Task: estimate the r2SCAN+rVV10 result for Y-doped m-HfO2 (P21/c, 12.5% cation substitution, 3.12% of O sites vacant for charge compensation, dopants filling successive cation planes normal to the polar-phase c axis) (Hf28Y4O62 periodic cell, no epitaxial constraint, relaxed lattice).
Answer: volumetric mass density 9.466 g/cm^3 and effective infrared-active mode frequency 322 cm-1

Task: estimate the r2SCAN+rVV10 result for HfO2 in the tetragonal P42/nmc structure with Ca replacing 3.12% of the cations, charge-balanced by vacancies on 1.56% of the O sites (film constrained in plane to the (111) net of the polar phase, biaxially strained by 0%, own lowest-energy orientation, alloy modeled by one Hf31CaO63 SQS) (remark: the tetragonal cell is distorted, and is tetragonal only on average).
Answer: volumetric mass density 10.282 g/cm^3 and effective infrared-active mode frequency 218 cm-1

Task: estimate the r2SCAN+rVV10 result for Y,Ti-codoped t-ZrO2 (P42/nmc) with 12.5% Y and 6.25% Ti on the cation sublattice and 3.12% of O sites vacant for charge compensation (0 GPa, Zr26Y4Ti2O62 quasirandom supercell, single configuration) (remark: the tetragonal cell is distorted, and is tetragonal only on average).
Answer: volumetric mass density 5.889 g/cm^3

Task: estimate the r2SCAN+rVV10 result for Ge-substituted Hf0.5Zr0.5O2 with the tetragonal P42/nmc structure and an Ge cation fraction of 25% (0 GPa, Hf12Zr12Ge8O64 quasirandom supercell, single configuration) (remark: the tetragonal cell is distorted, and is tetragonal only on average).
Answer: volumetric mass density 7.661 g/cm^3

Task: estimate the DFT (PBEsol) result for site-exchange disorder in AlCu (No. 12) (long-range atomic order 0.00, ordered limit 1, random limit 0) (remark: the lattice partly rebuilt itself on relaxing; a cell changed shape, which a film might not allow; not fully relaxed).
Answer: crystallographic density D_x 5.49 g/cm^3 and (V − V_perfect)/V_perfect at equal number of lattice sites (uncertainty ≥ 0.5 pp) 0.4 %

Q: What does r2SCAN+rVV10 give for tetragonal (P42/nmc) ZrO2 with Al on 12.5% of the cation sites and compensating vacancies on 3.12% of the O sites, with the dopants filling adjacent cation planes in turn, normal to the polar phase's b axis (stress-free, Zr28Al4O62 cell)?
A: The volumetric mass density is 5.782 g/cm^3 and the effective infrared-active mode frequency is 244 cm-1.

Task: estimate the r2SCAN+rVV10 result for o-HfO2:Si (Pca2₁, 6.25% of cations) with the dopants filling successive neighbouring cation planes stacked along [010] (Hf30Si2O64 periodic cell, no epitaxial constraint, relaxed lattice).
Answer: volumetric mass density 10.129 g/cm^3 and effective infrared-active mode frequency 284 cm-1

Q: What does r2SCAN+rVV10 give for P42/nmc ZrO2 containing 3.12 cation% Ge and non-compensating O vacancies on 1.56% of the O sublattice (0 GPa, Zr31GeO63 quasirandom supercell, single configuration)?
A: The volumetric mass density is 6.049 g/cm^3 and the effective infrared-active mode frequency is 219 cm-1.

Q: What does r2SCAN+rVV10 give for Hf0.5Zr0.5O2 in the tetragonal P42/nmc structure with Y replacing 12.5% of the cations, charge-balanced by vacancies on 3.12% of the O sites (0 GPa, Hf14Zr14Y4O62 quasirandom supercell, single configuration)?
A: The volumetric mass density is 7.913 g/cm^3 and the effective infrared-active mode frequency is 241 cm-1.

Q: What does r2SCAN+rVV10 give for Mg/Zr co-substituted wurtzite-type AlN with cation fractions x_Mg = 25% and x_Zr = 25% and the dopants successively filling adjacent cation planes normal to [0001] (Al24Mg12Zr12N48 periodic cell, no epitaxial constraint, relaxed lattice)?
A: The volumetric mass density is 3.844 g/cm^3, the effective frequency of polar phonons polarised perpendicular to c is 569 cm-1 and the effective polar phonon frequency (∥ c) is 531 cm-1.

Q: What does r2SCAN+rVV10 give for tetragonal (P42/nmc) Hf0.5Zr0.5O2 with uncompensated vacancies on 1.56% of the O sites (clamped to the polar phase's (111) plane at -2% biaxial strain, in its own lowest orientation, one quasi-random Hf16Zr16O63 cell) (remark: the tetragonal cell is distorted, and is tetragonal only on average)?
A: The volumetric mass density is 8.106 g/cm^3 and the effective infrared-active mode frequency is 298 cm-1.

Task: estimate the DFT (PBEsol) result for randomly distributed Ti vacancies in Al3Ti (titanium trialuminide) (No. 139) (D0_22 phase, defects on 12% of Ti sites, or 3.1 per 100 total sites).
Answer: crystallographic density D_x 3.29 g/cm^3 and (V − V_perfect)/V_perfect at equal number of lattice sites (uncertainty ≥ 0.5 pp) -0.4 %

Task: estimate the r2SCAN+rVV10 result for the polar orthorhombic Pca21 phase of ZrO2 in which lanthanum replaces 6.25% of the cations, filling consecutive cation planes normal to c one at a time, and 1.56% of the oxygen atoms are removed for charge balance (Zr30La2O63 periodic cell, no epitaxial constraint, relaxed lattice).
Answer: volumetric mass density 6.046 g/cm^3 and effective infrared-active mode frequency 291 cm-1

Task: estimate the DFT (PBEsol) result for phosphorus atoms randomly occupying tantalum lattice sites in Ta (elemental tantalum) (No. 229) (12.0 for every 100 atomic sites of the perfect crystal) (remark: the lattice partly rebuilt itself on relaxing).
Answer: crystallographic density D_x 15.9 g/cm^3 and (V − V_perfect)/V_perfect at equal number of lattice sites (uncertainty ≥ 0.5 pp) -2.7 %

Task: estimate the r2SCAN+rVV10 result for HfO2 in the tetragonal P42/nmc structure with Pr replacing 6.25% of the cations, charge-balanced by vacancies on 1.56% of the O sites (0 GPa, Hf30Pr2O63 quasirandom supercell, single configuration) (remark: the tetragonal cell is distorted, and is tetragonal only on average).
Answer: volumetric mass density 10.239 g/cm^3

Task: estimate the r2SCAN+rVV10 result for monoclinic (P21/c) Hf0.5Zr0.5O2 with La on 3.12% of the cation sites, Sc on 3.12% of the cation sites and compensating vacancies on 1.56% of the O sites (stress-free, one quasi-random Hf15Zr15LaScO63 cell).
Answer: volumetric mass density 7.790 g/cm^3 and effective infrared-active mode frequency 339 cm-1

Task: estimate the r2SCAN+rVV10 result for wurtzite-structure AlN with 25% of its cation sites occupied by Gd (0 GPa, Al36Gd12N48 quasirandom supercell, single configuration).
Answer: volumetric mass density 5.053 g/cm^3, effective frequency of polar phonons polarised perpendicular to c 553 cm-1 and effective polar phonon frequency (∥ c) 478 cm-1

Q: What does r2SCAN+rVV10 give for monoclinic HfO2, space group P21/c, doped with magnesium (3.12% of cation sites) and containing 1.56% compensating oxygen vacancies (film constrained in plane to the (111) net of the polar phase, biaxially strained by +2%, own lowest-energy orientation, alloy modeled by one Hf31MgO63 SQS)?
A: The volumetric mass density is 10.274 g/cm^3 and the effective infrared-active mode frequency is 339 cm-1.

Task: estimate the r2SCAN+rVV10 result for wurtzite AlN with Lu on 16.7% of the cation sites ((0001) film at -3% biaxial strain, one quasi-random Al40Lu8N48 cell).
Answer: volumetric mass density 5.034 g/cm^3, effective frequency of polar phonons polarised perpendicular to c 659 cm-1 and effective polar phonon frequency (∥ c) 593 cm-1

Q: What does DFT (PBEsol) give for randomly distributed Ti vacancies in TiN (titanium(III) nitride) (No. 225) (24% of Ti sites, equivalent to 12.0 per 100 total lattice sites)?
A: The crystallographic density D_x is 4.54 g/cm^3 and the (V − V_perfect)/V_perfect at equal number of lattice sites (uncertainty ≥ 0.5 pp) is -1.3 %.

Q: What does r2SCAN+rVV10 give for monoclinic (P21/c) ZrO2 with Ti on 6.25% of the cation sites (clamped to the polar phase's (111) plane at -1% biaxial strain, in its own lowest orientation, one quasi-random Zr30Ti2O64 cell) (remark: the monoclinic phase is strongly distorted)?
A: The volumetric mass density is 5.729 g/cm^3 and the effective infrared-active mode frequency is 309 cm-1.

Task: estimate the r2SCAN+rVV10 result for Y,Ge-codoped t-ZrO2 (P42/nmc) with 6.25% Y and 3.12% Ge on the cation sublattice and 1.56% of O sites vacant for charge compensation (0 GPa, Zr29Y2GeO63 quasirandom supercell, single configuration).
Answer: volumetric mass density 6.028 g/cm^3 and effective infrared-active mode frequency 249 cm-1

Task: estimate the r2SCAN+rVV10 result for monoclinic Hf0.5Zr0.5O2, space group P21/c, doped with calcium (6.25% of cation sites) and containing 3.12% compensating oxygen vacancies (0 GPa, Hf15Zr15Ca2O62 quasirandom supercell, single configuration).
Answer: volumetric mass density 7.593 g/cm^3 and effective infrared-active mode frequency 343 cm-1

Task: estimate the r2SCAN+rVV10 result for wurtzite-type Al0.75Sc0.25N containing Zr at 6.25% of cation sites and charge-balancing cation vacancies at 2.08% of cation sites ((0001)-oriented film at -1% biaxial strain, single Al32Sc12Zr3N48 special quasirandom structure).
Answer: volumetric mass density 3.577 g/cm^3, effective frequency of polar phonons polarised perpendicular to c 616 cm-1 and effective polar phonon frequency (∥ c) 459 cm-1